Within LAK with a full core hole on r2SCAN geometries, an O atom (of a hydroxyl; neighbours Zn at 2.06 Å (which has 4 O), In at 2.11 Å (5 O), Zn at 2.26 Å (5 O); H at 0.978 Å; 0.98 Å from the defect) at interstitial H (charge +1; as a hydroxyl; nearest metals Zn at 2.2 Å, Ga at 2.4 Å, Zn at 2.6 Å, Zn at 2.7 Å and In at 2.7 Å) in melt-quenched amorphous InGaZnO4 (quench rate 270 K/ps) (remark: such values missed their lab check; a learned potential made the glass) is found to have a chemical shift of the O K absorption edge onset vs. the same atom with the defect absent of 1.65 eV and an E_centroid(with defect) − E_centroid(without defect) for the same atom's O K-edge absorption of 0.76 eV. An O atom (of a hydroxyl; neighbours Ga at 1.91 Å (which has 4 O), Ga at 1.95 Å (5 O); H at 1.016 Å; 1.02 Å from the defect) at interstitial H (charge +1; as a hydroxyl; nearest metals Ga at 2.3 Å, Ga at 2.5 Å, In at 2.7 Å, In at 3.1 Å and In at 3.3 Å) in amorphous InGaO_x (In/Ga = 2/1) was studied in r2SCAN with half a core hole (remark: such values missed their lab check; a learned potential made the glass; includes a lasting rearrangement of the glass), where its chemical shift of the O K absorption edge onset vs. the same atom with the defect absent equals 1.48 eV and its E_centroid(with defect) − E_centroid(without defect) for the same atom's O K-edge absorption equals 1.83 eV.